Calculated properties

Within r2SCAN + SOC, CsRb2Au3P2 in R-3m is found to have a valence spin splitting of 0.00 meV, a valence spin splitting coefficient α of 0.00 eV Å, a conduction spin splitting of 0.00 meV and a conduction spin splitting coefficient α of 0.00 eV Å.
Within r2SCAN + SOC, C14H10BrNS in P-1 is found to have a valence spin splitting of 0.00 meV, a valence spin splitting coefficient α of 0.00 eV Å, a conduction spin splitting of 0.00 meV and a conduction spin splitting coefficient α of 0.00 eV Å.
Within r2SCAN + SOC, Sr2HIO6 in P1 is found to have a valence spin splitting of 1 meV and a conduction spin splitting of 0.00 meV.
Within r2SCAN + SOC, CsP in P212121 is found to have a valence spin splitting of 0.00 meV, a valence spin splitting coefficient α of 0.07 eV Å and a conduction spin splitting of 0.00 meV.
RbSnPS4 in P21/m was studied in r2SCAN + SOC, where its valence spin splitting equals 0.00 meV, its valence spin splitting coefficient α equals 0.00 eV Å, its conduction spin splitting equals 0.00 meV and its conduction spin splitting coefficient α equals 0.00 eV Å.
KRhAs2O7 in P-1 was studied in r2SCAN + SOC, where its valence spin splitting equals 0.00 meV, its valence spin splitting coefficient α equals 0.00 eV Å, its conduction spin splitting equals 0.00 meV and its conduction spin splitting coefficient α equals 0.00 eV Å.
SrMg30ZnO32 in P4/mmm was studied in r2SCAN + SOC, where its valence spin splitting equals 0.00 meV, its valence spin splitting coefficient α equals 0.00 eV Å, its conduction spin splitting equals 0.00 meV and its conduction spin splitting coefficient α equals 0.00 eV Å.
NaLiB2N2H10 in P-1 was studied in r2SCAN + SOC, where its valence spin splitting equals 0.00 meV, its valence spin splitting coefficient α equals 0.00 eV Å, its conduction spin splitting equals 0.00 meV and its conduction spin splitting coefficient α equals 0.00 eV Å.
filled β-cristobalite-type CsTaN2 in Fd-3m was studied in r2SCAN + SOC, where its valence spin splitting equals 0.00 meV, its valence spin splitting coefficient α equals 0.00 eV Å, its conduction spin splitting equals 0.00 meV and its conduction spin splitting coefficient α equals 0.00 eV Å.
YInS3 in R-3 was studied in r2SCAN + SOC, where its valence spin splitting equals 0.00 meV, its valence spin splitting coefficient α equals 0.00 eV Å, its conduction spin splitting equals 0.00 meV and its conduction spin splitting coefficient α equals 0.00 eV Å.
Within r2SCAN + SOC, RbLiTeO3·2H2O in P1 is found to have a valence spin splitting of 0.00 meV, a conduction spin splitting of 5 meV and a conduction spin splitting coefficient α of 0.22 eV Å.
Ge3As2Se6 in R-3m was studied in r2SCAN + SOC, where its valence spin splitting equals 0.00 meV, its valence spin splitting coefficient α equals 0.00 eV Å, its conduction spin splitting equals 0.00 meV and its conduction spin splitting coefficient α equals 0.00 eV Å.
Within r2SCAN + SOC, C17H13BrN4O2S in P-1 is found to have a valence spin splitting of 0.00 meV, a valence spin splitting coefficient α of 0.00 eV Å, a conduction spin splitting of 0.00 meV and a conduction spin splitting coefficient α of 0.00 eV Å.
C16H13FO3S in P-1 was studied in r2SCAN + SOC, where its valence spin splitting equals 0.00 meV, its valence spin splitting coefficient α equals 0.00 eV Å, its conduction spin splitting equals 0.00 meV and its conduction spin splitting coefficient α equals 0.00 eV Å.
SrYF5 in P4/mmm was studied in r2SCAN + SOC, where its valence spin splitting equals 0.00 meV, its valence spin splitting coefficient α equals 0.00 eV Å, its conduction spin splitting equals 0.00 meV and its conduction spin splitting coefficient α equals 0.00 eV Å.
TlAg2InBr6 in R3 was studied in r2SCAN + SOC, where its valence spin splitting equals 12 meV, its valence spin splitting coefficient α equals 0.12 eV Å and its conduction spin splitting equals 0.00 meV.
Within r2SCAN + SOC, Sr2AlPaO6 in P21/c is found to have a valence spin splitting of 0.00 meV, a valence spin splitting coefficient α of 0.00 eV Å, a conduction spin splitting of 0.00 meV and a conduction spin splitting coefficient α of 0.00 eV Å.
Fr2NaAlP2 in Ibam was studied in r2SCAN + SOC, where its valence spin splitting equals 0.00 meV, its valence spin splitting coefficient α equals 0.00 eV Å, its conduction spin splitting equals 0.00 meV and its conduction spin splitting coefficient α equals 0.00 eV Å.
Within r2SCAN + SOC, C18H26Mo4N6O14 in P-1 is found to have a valence spin splitting of 0.00 meV, a valence spin splitting coefficient α of 0.00 eV Å, a conduction spin splitting of 0.00 meV and a conduction spin splitting coefficient α of 0.00 eV Å.
Within r2SCAN + SOC, C12H20Ge2O2 in P21/c is found to have a valence spin splitting of 0.00 meV, a valence spin splitting coefficient α of 0.00 eV Å, a conduction spin splitting of 0.00 meV and a conduction spin splitting coefficient α of 0.00 eV Å.
Within r2SCAN + SOC, Sr2BiBr in R-3m is found to have a valence spin splitting of 0.00 meV, a valence spin splitting coefficient α of 0.00 eV Å, a conduction spin splitting of 0.00 meV and a conduction spin splitting coefficient α of 0.00 eV Å.
Within r2SCAN + SOC, PbMgHg2F8 in P2/m is found to have a valence spin splitting of 0.00 meV, a valence spin splitting coefficient α of 0.00 eV Å, a conduction spin splitting of 0.00 meV and a conduction spin splitting coefficient α of 0.00 eV Å.
Within r2SCAN + SOC, Pb2B2O5 in P1 is found to have a valence spin splitting of 4 meV, a valence spin splitting coefficient α of 0.08 eV Å, a conduction spin splitting of 25 meV and a conduction spin splitting coefficient α of 0.19 eV Å.
Within r2SCAN + SOC, C8H10BaN2O7 in C2/c is found to have a valence spin splitting of 0.00 meV, a valence spin splitting coefficient α of 0.00 eV Å, a conduction spin splitting of 0.00 meV and a conduction spin splitting coefficient α of 0.00 eV Å.